orthorhombic LiNiAsO4 (Pnma) was studied in r²SCAN+U, where its mean atoms-in-molecules (AIM) charge on Li equals 0.91 e, its mean atoms-in-molecules (AIM) charge on Ni equals 1.39 e, its mean atoms-in-molecules (AIM) charge on As equals 2.77 e and its mean atoms-in-molecules (AIM) charge on O equals -1.27 e. Within DFT (r2SCAN), Zr3NbBi (C2/m) is found to have a shortest Nb–Nb distance of 2.84 Å, a NN Zr–Nb separation of 2.91 Å and a NN Zr–Bi separation of 3.01 Å.